PET-MAD-S 1.6 (machine-learned potential) gives AgTeCl5F in I4mm (remark: doubtful: the cell and its end members may not have kept one structure) an energy of mixing from AgTeF6 and AgTeCl6 in the Fm-3m structure of 8.285 meV/atom.